DFT results

Compound & Symmetry & System & Functional & Remark & Surface energy [J/m2] \\
\hline
V7Co & I4/mmm & (100) surface, 8.2 Å film & hybrid DFT (HSE06) & doubtful: it includes the strain energy of another functional's geometry & 2.87 \\